Computed values

DFT-PBEsol gives CsIn2ClBr2 (No. 139) a V/N of 37 Å³ per atom.